Calculated properties

Q: What does optB86b-vdW give for AbC CbA-stacked bilayer PtSe2 with antiparallel layer orientation (biaxially strained by -4%, stacking written from the bottom layer up, anion sites capitalized) (remark: not checked against measurements; sensitive to the choice of valence shells)?
A: The ΔE vs. AbC AcB stacking is 92.83 meV per unit cell and the vertical distance between the nearest atomic planes of adjacent layers is 3.759 Å.

Task: estimate the HSE06-D3(BJ) on r2SCAN+rVV10 geometries result for the midpoint configuration between AbC AcB and AbC BaC in antiparallel-stacked bilayer SnSe2 (biaxially strained by +4%, stacking written from the bottom layer up, anion sites capitalized) (remark: not checked against measurements; sensitive to the layer spacing, which this method didn't relax).
Answer: ΔE vs. AbC AcB stacking 42.19 meV per unit cell

Q: What does rev-vdW-DF2 give for an antiparallel bilayer of ZrSe2 midway between AbC AcB and AbC BaC stacking (at +2% biaxial strain, sites lettered from the bottom, anions in capitals) (remark: not checked against measurements; sensitive to the choice of valence shells)?
A: The ΔE vs. AbC AcB stacking is 13.62 meV per unit cell and the vertical distance between the nearest atomic planes of adjacent layers is 3.161 Å.

Q: What does optB86b-vdW give for the midpoint configuration between AbC AcB and AbC BaC in antiparallel-stacked bilayer SnS2 (biaxially strained by +4%, stacking written from the bottom layer up, anion sites capitalized) (remark: not checked against measurements; sensitive to the choice of valence shells)?
A: The ΔE vs. AbC AcB stacking is 25.68 meV per unit cell and the vertical distance between the nearest atomic planes of adjacent layers is 2.998 Å.